DFT results

bare MgO(100) surface, reaction MgCl2(PEt3)* + PEt3(g) → MgCl2(PEt3)2* at a top Mg atom (originally bonded to 5 O), 1.41 nm² surface cell; rev-vdW-DF2//r2SCAN+rVV10 (remark: not checked against measurements; a state may be metastable; crowded by its periodic images); reaction energy of the ligand's uptake -0.55 eV
bare CaO(100) surface, reaction CaCl2* + pyridine(g) → CaCl2(py)* (py = pyridine) at a top Ca atom (originally bonded to 5 O), 1.37 nm² surface cell; HSE06-D3(BJ)//r2SCAN+rVV10 (remark: not checked against measurements; a state may be metastable); reaction energy of the ligand's uptake -0.98 eV